crystal; space group; theory; range-separation parameter of the model dielectric function [Å⁻¹]
Ca₂In₂O₅; Pnma, #62; a fit to the RPA's screening (on r2SCAN's bands); 1.36
AlTaO4; Pbcn; a fit to the RPA's screening (on r2SCAN's bands); 1.45
Tl₃TaS₄; I4̄3m, #217; a fit to the RPA's screening (on r2SCAN's bands); 1.19
Mg₃TeSe₂; Cc, #9; a fit to the RPA's screening (on r2SCAN's bands); 1.12
Ag₂MgSiS₄; I4̄2m, #121; a fit to the RPA's screening (on r2SCAN's bands); 1.26
enargite Cu₃AsS₄; -; a fit to the RPA's screening (on r2SCAN's bands); 1.27
ScAlO₃; R3̄, #148; a fit to the RPA's screening (on r2SCAN's bands); 1.48
CuZn₂AlSe₄; I4̄2m, #121; a fit to the RPA's screening (on r2SCAN's bands); 1.22